According to DFT-LDA, Zn<sub>2</sub>CuBa [Cmcm] has a power reflection coefficient at 589 nm of 57.64 %, a real refractive index (589 nm) of 1.888, a 589 nm extinction coefficient of 3.080, a real refractive index (193 nm) of 0.739 and a 193 nm extinction coefficient of 1.381.